- TiVO4 (Imm2), (010) surface, 9.4 Å film: HSE electron affinity 4.27 eV
- Hf3Zr2Se10 (C2/m), sheet, 2 layers: HSE06+D3 electron affinity 4.95 eV
- Sr2OTe (Cmcm), (110) surface, 12.2 Å film: HISS electron affinity 2.27 eV
- CdHgZnTe3 (P3m1), (11-20) surface, 9.0 Å film: WC electron affinity 4.01 eV
- GdTlTe2 (R-3m), (11-20) surface, 8.8 Å film: r²SCAN electron affinity 3.39 eV
- BaTeS$_3$(001) slab (Pnma), slab thickness = 16.5 Å: SG4 electron affinity 2.83 eV
- InGa$_3$Te$_2$Se$_2$ (Cm), two-dimensional structure, 1-layer-thick film: DFT-LDA (remark: doubtful) electron affinity 4.69 eV
- Ag$_2$CdSiS$_3$Te(010) slab (Cm), slab thickness = 11.8 Å: optB88-vdW electron affinity 4.27 eV
- CdI$_2$ (P-3m1), two-dimensional structure, layer count 3: mBEEF electron affinity 4.00 eV
- Tl2HfSe3 (P21/m), sheet, 1 layer: HISS+SOC electron affinity 3.19 eV
- Zn$_2$STe(11-20) slab (R3m), slab thickness = 8.1 Å: DFT-LDA electron affinity 3.96 eV
- AsP$_5$, P-site Sb (Sb$_{P}$) (site 2 of 5) in a sheet, 1 out of 25: TASK (remark: doubtful) electron affinity 3.80 eV
- GaAl$_2$AsSb$_2$(100) slab (I-4m2), slab thickness = 10.6 Å: r²SCAN electron affinity 4.21 eV
- Al$_5$P$_2$Sb$_3$(100) slab (Imm2), slab thickness = 8.3 Å: GGA-PBEsol electron affinity 4.26 eV
- SrYCuS$_3$(010) slab (P2$_1$/m), slab thickness = 7.7 Å: r2SCAN+D3(BJ) electron affinity 2.83 eV
- TiSi2C3 (P3m1), (11-20) surface, 7.8 Å film: vdW-DF3-opt1 electron affinity 4.20 eV
- HfH2Se2 (C2/m), (110) surface, 13.2 Å film: GGA-PBEsol electron affinity 5.32 eV
- KC2N5H4O6 (P1), sheet, 2 layers: r2SCAN+D3(BJ) (remark: doubtful) electron affinity 3.50 eV
- SrNiO3 (Pnma), (001) surface, 5.3 Å film: HISS (remark: doubtful: this k-mesh is coarse for a metal) electron affinity 5.19 eV
- Pb$_3$Sn$_2$SeTe$_4$(001) slab (I4/mmm), slab thickness = 15.8 Å: HSE electron affinity 3.45 eV
- NaCdPS$_4$(100) slab (I-4), slab thickness = 12.8 Å: DFT-LDA electron affinity 3.46 eV
- Cd$_6$SSe$_4$Te(100) slab (C2), slab thickness = 19.4 Å: HSE electron affinity 4.33 eV
- Mo2N3 (Cm), (010) surface, 12.8 Å film: HSE electron affinity 4.06 eV
- BaMg2O3 (Immm), (100) surface, 7.1 Å film: HSE electron affinity 1.51 eV
- CuGeAsS(11-20) slab (R3m), slab thickness = 7.6 Å: DFT-LDA electron affinity 4.78 eV
- SrO$_3$(100) slab (Aea2), slab thickness = 11.7 Å: r²SCAN electron affinity 1.45 eV
- MgCd$_2$ZnSe$_4$(11-20) slab (P3m1), slab thickness = 10.5 Å: vdW-DF3-opt1 electron affinity 4.37 eV
- Ca$_3$VN$_3$(001) slab (Cmcm), slab thickness = 12.5 Å: HSE electron affinity 2.34 eV
- ZrS$_2$Br$_2$, two-dimensional structure: DFT-LDA electron affinity 4.87 eV
- Si$_2$GeSn(110) slab (Fmm2), film thickness: 13.0 Å, termination: H: HSE electron affinity 3.72 eV
- MgCdS$_2$(11-20) slab (R3m), slab thickness = 8.1 Å: HISS electron affinity 3.40 eV
- RbHgF2Br (P21/m), (110) surface, 3.9 Å film: DFT-LDA electron affinity 3.56 eV